First-principles data

LiTaO₃ in Cmcm, (010) facet, 7.5 Å slab by PET-OMat-S+D3(BJ) (machine-learned potential) -> surface energy 2.93 J/m²
Ti₃NbB₄ in Pm, neutral vacant boron site (Va_B) (site 1 of 4), 32-atom supercell, -2.4% in-plane biaxial strain, (010)-oriented in the ordered crystal's frame by AM05 -> density of states within about 0.4 eV of the Fermi level 0.513 states/eV per atom
Mg4Ni3 in C2/m, (001) surface, 5.3 Å film by MACE-MPA-0 (machine-learned potential) -> surface energy 1.15 J/m²
AuCuSn₂, thin film exposing the (101̄0) face, roughly 7 Å in thickness, outermost Sn sites occupied by Ga by revPBE -> work function 4.07 eV
ZrCuSiAs in P4/nmm by r²SCAN -> volume 16.2 Å³ per atom
PtZnO₂ in P4/nmm, 2D sheet, thickness 1 layer by LAK -> ionization energy 5.86 eV
PtTe in R3̄m by r²SCAN+D3(BJ) -> density of states within about 0.4 eV of the Fermi level 0.430 states/eV per atom
MnTe₂, thin film exposing the (001) face, ≈8-Å-thick layer by LDA -> density of states within about 0.2 eV of the Fermi level 0.417 states/eV per atom, spin polarisation near the Fermi level 67.90 %, largest spin moment on one atom 3.764 μB
TaNbTi₆Si₈ in Fmmm by revPBE -> formation energy -0.45 eV per atom
MnCoAl₂, thin film exposing the (110) face, roughly 8 Å in thickness, outermost Al sites occupied by Sn by optB86b-vdW -> magnetic moment 0.53 μB per atom
HfZrSi₂O₈ in I4̄m2, neutral vacant oxygen site (Va_O) (site 2 of 2), 36 atoms per supercell, pure elements as reference by MACE-MPA-0 (machine-learned potential) -> formation energy 5.63 eV
Fe₂CoNi in P4/mmm by GGA-PBE -> density of states within about 0.4 eV of the Fermi level 1.100 states/eV per atom, spin polarisation near the Fermi level -71.23 %, elastic constant C11 190.8 GPa, elastic constant C12 198.8 GPa, elastic constant C13 167.9 GPa, elastic constant C33 206.2 GPa